Calculated properties

compound; symmetry; case; method; remark; result
superlattice built from repeated rutile TiO2/ZrO2 (001) bilayers; -; 3 and 1 cation planes in turn, stress-free, space group Imma, the ideal rutile cell's axes a ≤ b, single domain at 0 K and fixed strain; r2SCAN+rVV10 with PBEsol's Born charges and ε∞; "this method missed its lab check; undoped rutile TiO2 comes out much too soft"; "out-of-plane dielectric constant between fields of ±1 MV/cm 197; change in cross-plane polarization from 0 to 1 MV/cm 17.39 μC cm⁻²; energy storage density (ESD) for a cross-plane field of 1 MV/cm 7.55 J/cm³"
amorphous HfO2 with 6.7 OH/nm²; -; reaction OH* + EtSH → SEt* + H2O (EtSH = ethanethiol), 1.19 nm² periodic slab, gas held at 10 Pa; transition-state theory on HSE06-D3(BJ)//r2SCAN+rVV10; "r2SCAN+rVV10 missed its lab check on sticking probabilities; an approximate top, which may be no true saddle; one patch of a glass that a learned potential made"; "Arrhenius activation energy of the reaction from the adsorbed state at 250 °C 0.34 eV; lg(k/s⁻¹) for the reaction starting from the adsorbed state, 250 °C 8.9; log10 of the reverse rate constant in s⁻¹ at 250 °C 10.6; log10 of the probability of reaction per gas-surface collision at 250 °C -0.4"
perovskite CaTiO3; -; stress-free, space group Pnma, pseudocubic axes a ≤ b ≤ c; LDA; the same calculation in PBEsol on the r2SCAN+rVV10 structure missed its lab check; "a-axis high-frequency permittivity ε∞ 6.30; high-frequency relative permittivity ε∞ in the b direction 6.34; c-axis electronic dielectric constant 6.34"
CH3N(a) → CH2N(a) + H(a) on CoAl(110)-Al/Co; -; -; optB88-vdW//rev-vdW-DF2; the same calculation in rev-vdW-DF2 missed its lab check; Ea from the adsorbed reactant 0.47 eV
Hf substituting for Zr in free-standing monolayer 1T-ZrSe2; -; -; HSE06; "the defect holds the carrier little better than the perfect sheet does; such values missed their lab check"; "transition level ε(0/+2) measured from the VBM -0.47 eV; transition level ε(0/+2) measured down from the CBM 1.68 eV; (+2/0) charge transition level relative to the vacuum level -6.65 eV"
CH3CHCH2* → CH3CHCH* + H* on Ru(0001); -; -; harmonic transition-state theory on optB88-vdW//rev-vdW-DF2; the same calculation in rev-vdW-DF2 missed its lab check on barriers; "log₁₀ of the forward rate constant kf (s⁻¹) at 200 °C 11.1; log₁₀ of the forward rate constant kf (s⁻¹) at 300 °C 11.5; log₁₀ of the forward rate constant kf (s⁻¹) at 400 °C 11.7; log₁₀(k_−1/s⁻¹), reverse step, per site with θ = 1 for each reacting adsorbate, T = 300 °C 7.7; reactive sticking coefficient at 300 °C (log10) 0.0"
amorphous In-Ga-Zn-O (In:Ga:Zn = 1:3:2); -; "Ga atom (bonded to 4 O; 3.66 Å from the defect) at an O vacancy holding two H (charge +2; as one H on metal and a hydroxyl; the missing O was bonded to 2 Ga and 1 Zn; nearest metals Ga at 1.9 Å, Ga at 2.0 Å, Zn at 2.9 Å, Ga at 3.3 Å and Ga at 3.3 Å)"; LAK on r2SCAN geometries; "such values missed their lab check; a learned potential made the glass"; ⁷¹Ga C_Q -14.0 MHz
dissociative electron attachment to gas-phase TaO2I yielding TaOI⁻ + O; -; -; B2GP-PLYP-D3(BJ)//ωB97X-D3(BJ); not checked against measurements; thermochemical reaction threshold ΔE(0 K) 5.27 eV
H-terminated Ge(110); -; "reaction Ge2H6(g) + H* → GeH3* + GeH4(g) (exchange with a surface group; the molecule's Ge atom gives one of its own H atoms to the leaving group, and takes the surface's) at a surface Ge atom, 1.36 nm² simulation cell"; transition-state theory on RPBE//r2SCAN+rVV10; not checked against measurements; "base-10 logarithm of the per-site rate (s⁻¹, per free site) of barrier crossing from the gas at 1 Torr and 300 °C -10.9; base-10 logarithm of the per-site rate (s⁻¹, per free site) of barrier crossing from the gas at 1 Torr and 400 °C -8.8; base-10 logarithm of the per-site rate (s⁻¹, per free site) of barrier crossing from the gas at 1 Torr and 500 °C -7.2"
SiH3(NMe2) adsorbed on hydroxylated bixbyite Y2O3(111), with 3.1 bridging OH per nm²; -; coverage 0.52 per nm², intact; rev-vdW-DF2//r2SCAN+rVV10; not checked against measurements; energy of adsorption, negative when adsorption is favorable -1.20 eV
exchange reaction NbI5(g) + AlCl3(g) → NbClI4(g) + AlCl2I(g); -; -; collision-limit rate theory on PBE0-D3(BJ)//ωB97X-D3(BJ); "not checked against measurements; no saddle was found, and the real rate may be far lower"; "upper bound on log10(k∞/cm³ molecule⁻¹ s⁻¹) at 100 °C -9.8; upper bound on log10(k∞/cm³ molecule⁻¹ s⁻¹) at 200 °C -9.8; upper bound on log10(k∞/cm³ molecule⁻¹ s⁻¹) at 300 °C -9.7; upper bound on log10(k∞/cm³ molecule⁻¹ s⁻¹) at 400 °C -9.6"
low-density amorphous structure of InGaZnO4 at 5.53 grams per cubic centimetre; -; "In atom (neighbours O at 2.07, 2.08, 2.09, 2.23, 2.27 and 2.49 Å; nearest metal Zn at 3.05 Å; 4.7 Å from the defect) at an O vacancy (charge +1; the missing O was bonded to 1 In, 1 Ga and 2 Zn; nearest metals Ga at 1.8 Å, Zn at 2.0 Å, In at 2.3 Å, Zn at 2.6 Å and Ga at 3.5 Å)"; HSE06 on r2SCAN geometries; "not checked against measurements; a learned potential made the glass; this method's Ga and In couplings were 30 to 70% too small in two measured radicals; the isotropic part lacks core polarization; this form is never the stable one in HSE06"; "isotropic ¹¹⁵In HFCC 92.0 MHz; ¹¹⁵In HFCC (smallest-magnitude principal component) 89.0 MHz; principal ¹¹⁵In hyperfine coupling constant of intermediate magnitude 90.0 MHz; principal value of A(¹¹⁵In) with the largest magnitude 97.0 MHz"
polar tetragonal (P4mm) BaTiO3(001) slab between the (001) faces of two short-circuited rhodium electrodes; -; 17 cation planes thick, ending in BaO, fcc Rh strained to fit the film, abrupt single-domain model, planes counted from the interface that the polarization points away from; r2SCAN+rVV10; not checked against measurements; "mean cation Bader charge q_Bader in cation plane 1 1.47 e; mean cation Bader charge q_Bader in cation plane 2 2.26 e; mean cation Bader charge q_Bader in cation plane 3 1.56 e; mean cation Bader charge q_Bader in cation plane 4 2.28 e; mean cation Bader charge q_Bader in cation plane 5 1.56 e; mean cation Bader charge q_Bader in cation plane 6 2.28 e"
amorphous In-Ga oxide (In:Ga = 1:1); -; "Ga atom (bonded to 4 O; 2.54 Å from the defect) at an O vacancy holding one H (charge -1; as H on metal; the missing O was bonded to 1 In and 2 Ga; nearest metals In at 1.5 Å, Ga at 1.7 Å, Ga at 2.7 Å, Ga at 3.5 Å and In at 3.7 Å)"; LAK on r2SCAN geometries; "such values missed their lab check; a learned potential made the glass; metals trap two of the electrons, and in HSE06 such forms are almost never as stable as charge +1"; ⁷¹Ga C_Q 22.2 MHz
gaseous Co(CO)2(NO)(NH3); -; name: amminedicarbonyl(nitrosyl)cobalt; ωB97M-V without VV10//ωB97X-D3(BJ); "not checked against measurements; spin-contaminated"; electronic contribution to the mean static polarizability 13.3 Å^3
Mo (molybdenum); Im-3m; tensile axis [100], superimposed isotropic tension held at 2 GPa, remaining stresses relaxed, with the hydrostatically expanded crystal as the stress and strain reference; r2SCAN; -; "true axial stress σt under 1% tensile strain 3.88 GPa; true axial stress σt under 2.5% tensile strain 9.39 GPa; true axial stress σt under 5% tensile strain 17.6 GPa; true axial stress σt under 7.5% tensile strain 24.2 GPa; true axial stress σt under 10% tensile strain 28.7 GPa; true axial stress σt under 12.5% tensile strain 31.0 GPa"
aqueous conversion of [Si(C6H6O7)(OH)2(H2O)] (trigonal bipyramidal, singlet, ligand bound by 1 alcohol O and 1 carboxyl O, protonated at carboxyl O ×2) to [Si(C6H6O7)(OH)2] (tetrahedral, singlet, ligand bound by 1 alcohol O and 1 carboxyl O, protonated at carboxyl O ×2); -; "balanced by liquid water; ligand, in any protonation state: citrate"; LC-ωPBE-D3(BJ)/SMD//B3LYP-D4 with no outer waters; not checked against measurements; ΔG° at 25 °C -16.7 kJ mol⁻¹
dehydrated amorphous SiO2 surface exposing strained silicon atoms and bearing 1.4 free OH groups per square nanometer; -; Cl atom (bonded to Al, and to Si of the surface) of intact adsorbed AlMe2Cl, adsorbed at a surface density of 0.69 × 10¹⁴ per cm²; PBEsol ΔSCF on r2SCAN+rVV10 geometries; "not checked against measurements; one small patch, and a learned potential made the glass; the surface is metastable, as it has a lower form; at best metastable, as a reacted form is lower"; core-level Cl 2p3/2 binding-energy shift (relative to Cl bonded to Al in gaseous AlMe2Cl) 1.01 eV
H⁻ production by DEA to gas-phase C2H5F with CH3CHF as the neutral fragment; -; parent molecule: fluoroethane; r2SCAN-D4//ωB97X-D3(BJ); not checked against measurements; thermochemical reaction threshold ΔE(0 K) 3.27 eV
MgO:Be (rock salt, 4 Be_Mg in 16 f.u.); -; one quasi-random cell, (001) film at -2% biaxial strain, space group P1, pseudocubic axes a ≤ b, single domain at 0 K and fixed strain; r2SCAN+rVV10 with PBEsol's Born charges and ε∞; "this method missed its lab check; r2SCAN+rVV10 misses the rise in permittivity seen in real (Be,Mg)O films"; "min. principal dielectric constant (static) 7.81; intermediate principal static relative permittivity 9.09; max. principal static k-value 12.5"
Σ5 (430)/(100)[001] asymmetric tilt grain boundary in fluorite NiSi2; -; -; r2SCAN; not checked against measurements; interfacial work of separation 1.91 J/m²
clean (100) surface of TiN; -; full inhibitor layer of trichloro(propyl)silane (bound by Si(nPr)Cl3 → SiC3H7Cl2* + Cl*), 1.78 nm² supercell, coverage of 1.7 molecules/nm²; r2SCAN+rVV10; its electronic state is in doubt; "mean silicon-titanium bond length to the surface 2.62 Å; mean chlorine-titanium bond length to the surface 2.66 Å; mean Bader charge summed over the atoms of a molecule's largest adsorbed fragment -0.54 e; shift in the slab cell's dipole moment on inhibitor coverage, relative to the uninhibited surface (positive end towards vacuum counted as positive) -1.52 e Å"
reorganized amorphous Al2O3 surface with OH termination after HCl adsorption to a coverage of 0.9 nm⁻²; -; removal of one surface atom as H2O(g), in-plane supercell area: 1.11 nm2; r2SCAN+rVV10; "not checked against measurements; a rebuilt layer, which a real surface needn't reach; an upper bound; one patch of a glass that a learned potential made"; E_removal (easiest site found, any ligands from the surface) 1.37 eV
the reaction SiClCH3* → CH3* + SiCl* on Ni-terminated δ-Ni2Si(100) (axes b < a < c); -; -; optB88-vdW//rev-vdW-DF2; not checked against measurements; ΔE_rxn (species adsorbed separately) 0.44 eV
interstitial Mo inside the layer in free-standing monolayer 2H-WSe2; -; -; r2SCAN+rVV10; "the same atoms are lower as another defect; not checked against measurements"; E^f[D^0] with bcc Mo as the Mo reservoir 5.16 eV
Ta(CH3NCH2)(N(CH3)2)4 adsorbed on Al-terminated Al3Ta(110); -; -; r2SCAN+rVV10//rev-vdW-DF2; the same calculation in rev-vdW-DF2 missed its lab check; formation energy referenced to solid Ta and gas-phase CH4, NH3 and H2 8.69 eV
slab of Si(001) with an otherwise unterminated 2×1 surface; -; band of the Ge-H stretch of GeH bonded to three Si (one mode per cell) at the reacting site before the step H* + H* → H2(g) (at the two atoms of one dimer (Si-H and Ge-H)), slab model with a cell area of 2.4 nm²; r2SCAN+rVV10; -; "harmonic vibrational frequency 2075 1/cm; Morse-corrected vibrational frequency 1995 1/cm; harmonic wavenumber with deuterium substituted for hydrogen 1477 1/cm"
amorphous Si3N4 with 4.3×10¹⁴ cm⁻² NH2 and 4.3×10¹⁴ cm⁻² NH; -; methanethiol adsorbed, 1.16 nm² periodic slab model; optB88-vdW//r2SCAN+rVV10; "not checked against measurements; one patch of a glass that a learned potential made; the slab has a lower form"; adsorption energy of the intact molecule, negative when bound -0.67 eV
gaseous GaH2F; -; -; PBE0-D3(BJ); -; "distance from the central Ga to the ligand H atom 1.540 Å; distance from the central Ga to the ligand F atom 1.752 Å; IAO partial charge of the central Ga atom 0.90 e; Bader charge of the central Ga atom 1.44 e"
silicon at the coincidence-lattice interface between Ru(0001) and the O-terminated (0001) face of α-quartz SiO2; -; A = 0.82 nm² per solute, coincidence lattice of 13:4 surface meshes, azimuthal rotation 13.9°, SiO2 strained by -0.9% and -0.9%; r2SCAN; "not checked against measurements; an idealized interface, with no sites tried inside the SiO2; a lower, rearranged form isn't counted"; min E_seg vs. substitutional solute in bulk Ru (E_seg < 0: segregation favored) -2.01 eV
gas-phase dissociative electron attachment e⁻ + Ru(allyl)Br → RuBr⁻ + allyl; -; -; PBE0-D3(BJ)//ωB97X-D3(BJ); not checked against measurements; thermochemical reaction threshold ΔE(0 K) 1.69 eV
gas-phase reaction IrCl3 + CH3OH → Ir(CH3O)Cl2 + HCl; -; -; CCSD(T)//ωB97X-D3(BJ); "the same calculation in ωB97M-V missed its lab check on transition metals' reaction enthalpies; a ground state's spin is unsure; strong spin-orbit coupling is left out"; molar reaction enthalpy ΔrH at T = 298 K 8.2 kJ mol⁻¹